Calculated properties

compound	space group	case	theory	remark	E_surf [J m⁻²]
rhombohedral ZrTiCS	R3m, rhombohedral	(11-20) surface plane, film 5.0 angstroms in thickness	vdW-DF-cx	doubtful: it includes the strain energy of another functional's geometry	2.4
Hf3Sb2S3	P-62m	(10-11) surface, 10.0 Å film	DFT (LDA)	doubtful: it includes the strain energy of another functional's geometry	0.7
trigonal ordered CdS0.5Se0.5	P3m1, trigonal	(11-20) surface plane, film 4.2 angstroms in thickness	DFT-PBEsol	-	0.3
monoclinic GeSi4C	Cm, monoclinic	(010) surface plane, film 5.4 angstroms in thickness	DFT-PBEsol	-	1.5
TlInBi2	Pmma	(100) surface, 7.2 Å film	DFT-PBEsol	-	0.4
hexagonal TiNbInC	P-6m2, hexagonal	(11-20) surface plane, film 4.7 angstroms in thickness	DFT-PBE	-	2.1
β-NaFeO2-type MgSiN2	-	(010) surface plane, film 9.7 angstroms in thickness	DFT-PBEsol	-	2.1
orthorhombic ordered Hf0.5Ti0.5O2	Pmc21, orthorhombic	(110) surface plane, film 3.6 angstroms in thickness	LDA+U	doubtful: it includes the strain energy of another functional's geometry	0.6